Calculated properties

According to DFT-r2SCAN, GeSi3 (P-4m2) (+3% shear strain between [100] and [001]) has a strain energy of 4.607 meV per atom and a shearing stress of 2.385 GPa. According to PET-OMat-S (machine-learned potential), tetragonal RuBaAs (P4/nmm, #129) (-2% biaxial strain in the (001) plane) has a strain energy of 7.746 meV per atom and an avg. in-plane stress (+ = tension) of -2.093 GPa. According to DFT-r2SCAN, trigonal PtRbO<sub>6</sub>I (P312, #149) (-1.6% biaxial strain in the (11-20) plane) has a strain energy of 2.564 meV per atom and an avg. in-plane stress (+ = tension) of -1.562 GPa. At the GFN1-xTB (tight binding) level, orthorhombic GeSi<sub>2</sub> (Imma, #74) (+1% uniaxial strain along [010]) shows a strain energy of 0.791 meV per atom and a tension-positive uniaxial stress of 1.108 GPa. At the DFT-PBEsol level, monoclinic Al<sub>8</sub>CdCaO<sub>14</sub> (C2, #5) (-0.75% uniaxial strain along [010]) shows a strain energy of 0.330 meV per atom and a tension-positive uniaxial stress of -1.144 GPa. At the DFT-PBEsol level, orthorhombic TlAgSe (Pnma, #62) (-2.4% biaxial strain in the (010) plane, other dimensions held) shows a strain energy of 10.06 meV per atom and an avg. in-plane stress (+ = tension) of -3.066 GPa. At the PET-OMat-S (machine-learned potential) level, rock-salt indium monoarsenide (Fm-3m, #225) (+2% biaxial strain in the (001) plane) shows a strain energy of 7.455 meV per atom and an avg. in-plane stress (+ = tension) of 2.337 GPa. At the PET-OMat-S (machine-learned potential) level, cubic InBa<sub>2</sub>PO<sub>6</sub> (Fm-3m, #225) (+1.5% biaxial strain in the (001) plane) shows a strain energy of 4.112 meV per atom and an avg. in-plane stress (+ = tension) of 3.309 GPa. At the DFT-PBEsol level, tetragonal Mg<sub>2</sub>SSe (I-42d, #122) (-3% biaxial strain in the (001) plane, other dimensions held) shows a strain energy of 16.37 meV per atom and an avg. in-plane stress (+ = tension) of -3.794 GPa. At the DFT-PBEsol level, tetragonal Na<sub>2</sub>GeN<sub>2</sub> (I4/mmm, #139) (+1.5% biaxial strain in the (100) plane) shows a strain energy of 2.581 meV per atom and an avg. in-plane stress (+ = tension) of 1.653 GPa. At the DFT (LDA) level, cubic cadmium(II) sulfide (F-43m, #216) (+2.4% uniaxial strain along [111]) shows a strain energy of 2.995 meV per atom and a tension-positive uniaxial stress of 1.795 GPa. According to SevenNet-l3i5 (machine-learned potential), rhombohedral Zn<sub>2</sub>Mg<sub>2</sub>S<sub>3</sub>Te (R3m, #160) (+1.5% biaxial strain in the (0001) plane, other dimensions held) has a strain energy of 3.707 meV per atom and an avg. in-plane stress (+ = tension) of 1.602 GPa. According to DFT-r2SCAN, Mg3HgS4 (P-43m) (-2.25% uniaxial strain along [001], other dimensions held) has a strain energy of 2.876 meV per atom and a tension-positive uniaxial stress of -1.701 GPa. According to DFT (LDA), hexagonal platinum disulphide (P6<sub>3</sub>mc, #186) (+1.6% biaxial strain in the (0001) plane, other dimensions held) has a strain energy of 7.159 meV per atom and an avg. in-plane stress (+ = tension) of 3.974 GPa. At the DFT (LDA) level, monoclinic Sn<sub>2</sub>CdPbTe<sub>4</sub> (P2/m, #10) (-0.8% uniaxial strain along [001]) shows a strain energy of 0.293 meV per atom and a tension-positive uniaxial stress of -0.378 GPa. According to vdW-DF3-opt1, tetragonal SnBe<sub>2</sub>SiP<sub>4</sub> (I-4, #82) (+1% biaxial strain in the (001) plane) has a strain energy of 1.665 meV per atom and an avg. in-plane stress (+ = tension) of 1.502 GPa. According to PET-OMat-S (machine-learned potential), monoclinic Zn<sub>2</sub>Mg<sub>4</sub>S<sub>4</sub>TeSe (Cm, #8) (+1.5% shear strain between [001] and [010]) has a strain energy of 0.291 meV per atom and a shearing stress of 0.256 GPa. According to PET-OMat-S+D3(BJ) (machine-learned potential), MgBiSbF12 (P1) (+3% biaxial strain in the (001) plane, other dimensions held) has a strain energy of 4.323 meV per atom and an avg. in-plane stress (+ = tension) of 1.509 GPa. At the DFT-PBEsol level, scheelite-type yttrium vanadate (I4<sub>1</sub>/a, #88) (-1% uniaxial strain along [001]) shows a strain energy of 0.607 meV per atom and a tension-positive uniaxial stress of -1.677 GPa. At the DFT-r2SCAN level, SrCaSc4O8 (F-43m) (+1.5% biaxial strain in the (110) plane) shows a strain energy of 4.397 meV per atom and an avg. in-plane stress (+ = tension) of 3.425 GPa. According to r2SCAN+D4, rhombohedral Cd<sub>3</sub>MgSeTe<sub>3</sub> (R3m, #160) (+3.6% shear strain between [11-20] and [0001]) has a strain energy of 1.630 meV per atom and a shearing stress of 0.445 GPa. At the PET-MAD-S 1.6+D3(BJ) (machine-learned potential) level, rhombohedral H<sub>6</sub>O<sub>2</sub>ICl (R3m, #160) (-2% biaxial strain in the (0001) plane) shows a strain energy of 1.130 meV per atom and an avg. in-plane stress (+ = tension) of -0.628 GPa. At the OFR2 level, tetragonal Sn<sub>2</sub>AgMgSr (I-4m2, #119) (-3% uniaxial strain along [001]) (remark: doubtful) shows a strain energy of 6.633 meV per atom. According to DFT-PBEsol, hexagonal MoMgN<sub>2</sub> (P6<sub>3</sub>/mmc, #194) (+4.5% biaxial strain in the (10-10) plane) has a strain energy of 62.53 meV per atom and an avg. in-plane stress (+ = tension) of 21.39 GPa.